Q: What does vdW-DF-C09 give for the point defect Mn<sub>V</sub> in cesium potassium vanadium chloride Cs<sub>2</sub>KVCl<sub>6</sub> in Fm-3m, #225 (substituted fraction x = 1/4) (remark: doubtful: the average over energy may be far from the value at the Fermi level itself, and can even change the other way)?
A: The density of states N(E) averaged over approximately E<sub>F</sub> ± 0.4 eV is 0.380 states/eV per atom.

Task: estimate the r2SCAN+SOC result for Sr2AuSb in P4/mmm.
Answer: density of states N(E) averaged over approximately E<sub>F</sub> ± 0.4 eV 0.294 states/eV per atom

Task: estimate the DFT (r2SCAN) result for the point defect Vac<sub>V</sub><sup>0</sup> in intermetallic TiV<sub>2</sub> in Fd-3m, #227 (24-atom simulation cell).
Answer: density of states N(E) averaged over approximately E<sub>F</sub> ± 0.4 eV 1.509 states/eV per atom

Task: estimate the rev-vdW-DF2 result for B substituting for C (site 2 of 2) in Hf8C3N2 in C2/m (1 in 6).
Answer: density of states N(E) averaged over approximately E<sub>F</sub> ± 0.4 eV 0.389 states/eV per atom

Q: What does GFN1-xTB (tight binding) give for the point defect B<sub>S</sub> (next to 1 Ca and 3 Mo) in Chevrel phase CaMo<sub>6</sub>S<sub>8</sub> (substituted fraction x = 1/16)?
A: The density of states N(E) averaged over approximately E<sub>F</sub> ± 0.4 eV is 0.667 states/eV per atom.

Task: estimate the DFT (r2SCAN) result for the point defect Ba<sub>Bi</sub><sup>0</sup> in intermetallic BaAu<sub>3</sub>Bi<sub>3</sub> in P6<sub>3</sub>/m, #176 (28-atom simulation cell).
Answer: density of states N(E) averaged over approximately E<sub>F</sub> ± 0.4 eV 0.365 states/eV per atom

Task: estimate the SG4 result for B19 TiPd in Pmma.
Answer: density of states N(E) averaged over approximately E<sub>F</sub> ± 0.4 eV 1.192 states/eV per atom

Q: What does HISS give for La<sub>6</sub>Pd<sub>9</sub>Au<sub>3</sub>Si<sub>2</sub>Sb<sub>10</sub> in P2, #3 (two widely spaced dopants)?
A: The density of states N(E) averaged over approximately E<sub>F</sub> ± 0.4 eV is 0.261 states/eV per atom.

Q: What does hybrid DFT (HSE06) give for the point defect Hf<sub>Y</sub> in intermetallic Mg<sub>4</sub>LaY in F-43m, #216 (substituted fraction x = 1/8)?
A: The density of states N(E) averaged over approximately E<sub>F</sub> ± 0.4 eV is 0.812 states/eV per atom.

Q: What does DFT (PBEsol) give for ErAu2Sn in I4/mmm?
A: The density of states N(E) averaged over approximately E<sub>F</sub> ± 0.4 eV is 1.504 states/eV per atom, the degree of spin polarisation around E<sub>F</sub> is -78.47 % and the highest spin magnetic moment among all atomic sites is 2.514 Bohr magnetons.

Q: What does DFT (PBEsol) give for the calcium platinum palladium phosphide Ca<sub>2</sub>Pt<sub>6</sub>Pd<sub>2</sub>P in Cm, #8?
A: The density of states N(E) averaged over approximately E<sub>F</sub> ± 0.4 eV is 0.502 states/eV per atom.

Task: estimate the N12 result for Fe<sub>8</sub>Co<sub>2</sub>Pd<sub>4</sub>CuNi in I4/mmm, #139.
Answer: density of states N(E) averaged over approximately E<sub>F</sub> ± 0.4 eV 0.969 states/eV per atom, degree of spin polarisation around E<sub>F</sub> -47.29 % and highest spin magnetic moment among all atomic sites 2.610 Bohr magnetons

Task: estimate the DFT (PBEsol) result for Ti5In3 in Cmmm.
Answer: density of states N(E) averaged over approximately E<sub>F</sub> ± 0.4 eV 1.219 states/eV per atom

Q: What does MVS give for the tantalum niobium nitride TaNbN<sub>2</sub> in P-62m, #189?
A: The density of states N(E) averaged over approximately E<sub>F</sub> ± 0.4 eV is 0.043 states/eV per atom.

Q: What does DFT-LDA give for the point defect Rh<sub>La</sub><sup>0</sup> in intermetallic La<sub>2</sub>Rh<sub>3</sub>Au in R-3m, #166 (24-atom simulation cell)?
A: The density of states N(E) averaged over approximately E<sub>F</sub> ± 0.4 eV is 0.789 states/eV per atom.

Task: estimate the hybrid DFT (HSE06) result for intermetallic La<sub>2</sub>Pd<sub>2</sub>In in P4/mbm, #127.
Answer: density of states N(E) averaged over approximately E<sub>F</sub> ± 0.4 eV 0.524 states/eV per atom